| formula | case | functional | remark | number of free electrons per dopant |
|---|---|---|---|---|
| anatase-phase TiO2 (space group I41/amd) with 3.12% of the Ti atoms replaced by Sb (9.1×10²⁰ cm⁻³) | neutral dopants in a periodic supercell, undoped r2SCAN lattice parameters, without SOC | TASK on r2SCAN geometries | not checked against measurements | 1 |